Computed values

- Al₂CS (I-42d, No. 122): HSE computed least direct gap 2.51 eV
- Sc3VO (P4/mmm): r²SCAN elongation of the equilibrium shape 1.03, flatness of the equilibrium shape 1, mean surface energy of the equilibrium shape 1.406 J/m², formation energy of a 5 nm particle -1.024 eV per atom, sphericity of the equilibrium shape 0.95
- Ir₂Si₂Th (I4/mmm, No. 139), (001) facet: r²SCAN work function 2.6 eV
- copper germanium telluride (Cu₂GeTe₃) (Imm2, No. 44): r2SCAN+rVV10 elongation of the equilibrium shape 1.05, flatness of the equilibrium shape 1.05, mean surface energy of the equilibrium shape 0.488 J/m², formation energy of a 5 nm particle 0.005 eV per atom, sphericity of the equilibrium shape 0.95
- CaF₆Zn₂ (P-31m, No. 162): r2SCAN+rVV10 formation energy -3.2 eV/atom
- Mo2Be3B2 (C2/m), (001) surface: the study of adsorption in HSE06+D4 (starting from r2SCAN's structures) adsorption energy of CO by HSE06+D4 -2.48 eV
- B₄Co₅Mg₂ (Pbam, No. 55): r²SCAN formation energy -0.2 eV/atom
- Gd₃InO (Pm-3m, No. 221), (110) facet: r2SCAN+rVV10 surface energy 1.4 J/m2